Computed values

wurtzite GaN, aluminum–fluorine complex (Al_Ga–F_N), charge +1, spin 1/2, about Cs symmetry, nucleus: Ga with 3 N at 1.94 Å, with the most spin by DD-PBE0 on HSE06 geometries (remark: this charge is never the stable one) -> ⁶⁹Ga nuclear quadrupole coupling eQV_zz/h 37.4 MHz, net unpaired spin inside the atomic Voronoi polyhedron 0.323 electrons
β-Ga2O3 (C2/m), Li on Ga's site next to Zr on Ga's site, charge 0, spin 1/2, on the Ga site with 4 O at a mean 1.84 Å and the Ga site with 6 O at a mean 2.00 Å, about C1 symmetry, nucleus: Ga with 4 O at 1.81 to 1.89 Å, 1.89 Å from the atom with the most spin by hybrid DFT (HSE06) -> ⁶⁹Ga nuclear quadrupole coupling eQV_zz/h -24.0 MHz, asymmetry parameter of the electric-field-gradient (EFG) tensor 0.77, net unpaired spin inside the atomic Voronoi polyhedron -0.006 electrons, atomic s spin population ρ_s (PAW sphere) -0.005 electrons, p-projected spin magnetization within the atom's PAW sphere -0.010 electrons, d-orbital spin population in the atom's PAW sphere 0.005 electrons
ZnGaInO4 (P2/m, no. 10), tungsten dopant on an indium site (W_In), Ga and Zn ordered in rows, charge +1, spin 1, on the In site with 6 O at a mean 2.19 Å, about C2h symmetry, nucleus: Ga with 5 O at 1.86 to 2.16 Å, 3.61 Å from the atom with the most spin, mean of 2 alike by PBEsol on HSE06 geometries (remark: sensitive to the k-mesh) -> ⁶⁹Ga nuclear quadrupole coupling eQV_zz/h 15.1 MHz, net unpaired spin inside the atomic Voronoi polyhedron 0.001 electrons
baddeleyite (ZrO2), gallium–gallium complex (Ga_Zr–Ga_Zr), charge -1, spin 1/2, about C1 symmetry, nucleus: Ga with 4 O at 1.91 to 1.94 Å, part of the defect, 2.61 Å from the atom with the most spin by PBEsol on HSE06 geometries (remark: this charge is never the stable one) -> ⁶⁹Ga nuclear quadrupole coupling eQV_zz/h 31.7 MHz, net unpaired spin inside the atomic Voronoi polyhedron -0.003 electrons